{"compound": "the gas-phase ion-pair formation e⁻ + Si2Br6 → SiBr3SiBr2⁺ + Br⁻ + e⁻", "system": "parent molecule: hexabromodisilane", "method": "r2SCAN-D4//ωB97X-D3(BJ)", "remark": "not checked against measurements", "thermodynamic threshold (T = 0 K) [eV]": 7.77}
{"compound": "the gas-phase dissociative ionization e⁻ + CF3CN → CF2CN⁺ + F + 2 e⁻", "system": "parent molecule: trifluoroacetonitrile", "method": "B2GP-PLYP-D3(BJ)//ωB97X-D3(BJ)", "remark": "this method's mean absolute error is over its lab check's limit", "thermodynamic threshold (T = 0 K) [eV]": 14.40}